Calculated properties

crystal; case; theory; remark; result
loss of one H atom from adsorbed CH₃ to the Ni/Si-terminated NiSi(111) surface, leaving CH₂* and H*; -; rev-vdW-DF2; not checked against measurements; energy change of the surface reaction, each species adsorbed on its own 0.17 eV
the reaction SiH3SiH2SiH2* → SiH3SiH2* + SiH2* on Si-terminated NbSi2(10-12); -; r2SCAN+rVV10//rev-vdW-DF2; not checked against measurements; energy change of the surface reaction, each species adsorbed on its own -0.63 eV
gaseous TiC6Cl2H14O2 in the saturated vapor over solid Ti2(OiPr)4Cl4; molecular crystal, space group P21/c, 2 formula units per primitive cell; PBE0-D4//rev-vdW-DF2; "the same calculation in rev-vdW-DF2 missed its lab check on differences between like compounds; melting and decomposition are ignored; this method overstates metal-organics' vapor pressures, on average over tenfold; a very soft mode may overstate the entropy and pressure"; mol. frac. at temp. where VP is 1 Torr 1
amorphous InGaZnO4 (cooled at 270 K/ps); "O atom (bonded to 2 In and 2 Zn; 2.97 Å from the defect) at an O vacancy holding two H (charge 0; as two H on metals; the missing O was bonded to 2 In and 1 Ga; nearest metals Ga at 1.8 Å, In at 2.3 Å, Zn at 2.8 Å, In at 2.9 Å and Zn at 3.5 Å)"; LAK on r2SCAN geometries; "such values missed their lab check; a learned potential made the glass; includes a lasting rearrangement of the glass"; ¹⁷O quadrupolar coupling constant C_Q -1.79 MHz